DFT results

Sc2Mg3Fe2 [Cmmm] by r²SCAN → magnetic moment per atom 0.00 μB/atom
Ca3Y3MnS8 [R-3m] by r²SCAN → magnetic moment per atom 0.00 μB/atom
Hf4MnCu [No. 123] by r²SCAN → magnetic moment per atom 0.59 μB/atom
LiLa4RhO8 [No. 65] by r²SCAN → magnetic moment per atom 0.00 μB/atom
FeNiSb6 [No. 12] by r²SCAN → magnetic moment per atom 0.00 μB/atom
Tl2HgTcCl8 [No. 2] by r2SCAN+rVV10 → magnetic moment per atom 0.00 μB/atom
ferrous pyrophosphate (Fe2P2O7) [No. 14] by r2SCAN+U → magnetic moment per atom 0.00 μB/atom
NiTeO4 [P2/m] by r2SCAN+U+rVV10 → magnetic moment per atom 0.00 μB/atom